First-principles data

Crystal	Symmetry	Case	Theory	Remark	Result
cubic BAs	F-43m	interstitial Al, in the lowest form on its migration path	r²SCAN	not checked against measurements	relaxation volume in charge state +3 with the Fermi level at the valence band maximum 17.2 Å³; defect relaxation volume in charge state +3 at E_F = E_CBM 13.8 Å³
zircon-type HfSiO4	-	fluorine–titanium complex (FO–TiHf), charge-state-specific ground-state geometry	r²SCAN	not checked against measurements	relaxation volume in charge state -1 with the Fermi level at the valence band maximum 5.4 Å³; defect relaxation volume in charge state -1 at E_F = E_CBM 1.5 Å³
4H-SiC	-	magnesium incorporated on the silicon sublattice adjacent to vanadium incorporated on the silicon sublattice, charge-state-specific ground-state geometry	HSE06	not checked against measurements	V_rel (q = 0) 9.3 Å³; slope of the defect formation energy versus biaxial strain in the (001) plane (tensile positive) for charge state 0 -251 meV/%; strain derivative of the defect formation energy for uniaxial stress along [100] (tensile strain positive), charge state 0, minimum over defect orientations -153 meV/%; dE_f/dε for uniaxial stress ∥ [100] (ε > 0 in tension, q = 0, max. over orientations) -72 meV/%
w-AlN	-	zinc–vacancy complex (ZnAl–VAl), charge-state-specific ground-state geometry	DD-r2SCAN	the pair may not be bound; not checked against measurements	relaxation volume in charge state -2 with the Fermi level at the valence band maximum 8.7 Å³; defect relaxation volume in charge state -2 at E_F = E_CBM -5.4 Å³; strain derivative of the defect formation energy, dE_f/dε, for biaxial tension in the (001) plane, q = -2, E_F at the VBM -431 meV/%; dE_f/dε for uniaxial stress ∥ [100] (ε > 0 in tension, q = -2, E_F = E_VBM, min. over orientations) -175 meV/%; max ∂E_form/∂ε for [100] uniaxial stress, tension positive, maximum taken over orientations, charge state q = -2, ε_F = VBM -143 meV/%